Q: What does LDA on r²SCAN+rVV10 geometries give for a slab model of the tetragonal HfO2 (001) surface (P42/nmc, free-standing, 2 cation layers) (indexed on a 3.6 × 3.6 × 5.2 Å cell, with 2 H2O taken up on each face per 25 Å² cell) (remark: not checked against measurements)?
A: The energy of the parent bulk crystal relative to the bulk monoclinic (P21/c) phase is 114.6 meV per cation.

Q: What does one-shot HSE06 on r²SCAN+rVV10 orbitals and geometries give for a free-standing (111) film of 5 cation layers cut from polar orthorhombic (Pca21) ZrO2 (polar axis c, bare) (remark: not checked against measurements)?
A: The energy of the parent bulk crystal relative to the bulk monoclinic (P21/c) phase is 62.4 meV per cation.

Q: What does PBEsol on r²SCAN+rVV10 geometries give for a slab model of the tetragonal Hf0.5Zr0.5O2 (001) surface (P42/nmc, free-standing, 4 cation layers) (indexed on a 3.6 × 3.6 × 5.2 Å cell, Hf and Zr in alternate planes, bare) (remark: not checked against measurements)?
A: The energy of the parent bulk crystal relative to the bulk monoclinic (P21/c) phase is 106.7 meV per cation.